Computed values

compound	system	theory	remark	result
reaction Mo(CH2CHCH2)Cp(CO)2* → Mo(CH2CHCH2)Cp(CO)* + CO* on Mo(110) precovered with 9.1 NH per nm²	supercell area of 1.75 nm²	harmonic transition-state theory on r2SCAN+rVV10//rev-vdW-DF2	the same calculation in rev-vdW-DF2 missed its lab check on clean surfaces' barriers; the layer has a lower arrangement that the search missed; may be too fast, as any rise to the separated fragments isn't counted	log₁₀ of the forward rate constant k_f (s⁻¹) at 200 °C 1.0; log₁₀ of the forward rate constant k_f (s⁻¹) at 300 °C 3.2; log₁₀ of the forward rate constant k_f (s⁻¹) at 400 °C 4.8; log10(reaction probability per collision from the gas) at 300 °C, site blocking by the layer ignored 0.0
the reaction Ir(Me-amd)(CO)2* → Ir(CO)2* + Me-amd* on Ir(111) precovered with 7.4 Si per nm²	1.61 nm² cell, Me-amd: N,N'-dimethylacetamidinate	harmonic transition-state theory on optB88-vdW//rev-vdW-DF2	the same calculation in rev-vdW-DF2 missed its lab check on clean surfaces' barriers; the surface itself rearranges; the barrier may be far too high, as the path may not begin at the reactant's lowest pose; the path may rise further; only an estimate, as no saddle converged; may be too fast, as any rise to the separated fragments isn't counted	log₁₀ of the forward rate constant k_f (s⁻¹) at 200 °C -1.1; log₁₀ of the forward rate constant k_f (s⁻¹) at 300 °C 1.5; log₁₀ of the forward rate constant k_f (s⁻¹) at 400 °C 3.3
the reaction Ru(cymene)(chd)* → Ru(cyclo[CH2CHCHCHCHCH])(cymene)* + H* on Ru(0001) precovered with 5.7 CO per nm²	1.59 nm² cell, chd: 1,3-cyclohexadiene, cymene: p-cymene	harmonic transition-state theory on optB88-vdW//rev-vdW-DF2	the same calculation in rev-vdW-DF2 missed its lab check on clean surfaces' barriers; may be too fast, as any rise to the separated fragments isn't counted	log₁₀ of the forward rate constant k_f (s⁻¹) at 200 °C 6.4; log₁₀ of the forward rate constant k_f (s⁻¹) at 300 °C 7.6; log₁₀ of the forward rate constant k_f (s⁻¹) at 400 °C 8.5
the reaction cyclo[C(CHCH)CHCHCHCH]* → CHCHCHCHCCHCH* on Rh(100)	-	harmonic transition-state theory on RPBE//rev-vdW-DF2	-	log₁₀ of the forward rate constant k_f (s⁻¹) at 200 °C 2.1; log₁₀ of the forward rate constant k_f (s⁻¹) at 300 °C 4.1; log₁₀ of the forward rate constant k_f (s⁻¹) at 400 °C 5.4; lg(k_rev/s⁻¹) at 300 °C 7.4